Compound & Functional & Calculated bandgap with any SOC correction, minus the depth of the electron polaron level [eV] \\
\hline
vigezzite (CaNb$_2$O$_6$) & derived from HSE06, and from the study of self-trapping (r²SCAN, with the carrier's self-interaction removed), with any spin-orbit correction & 3.90 \\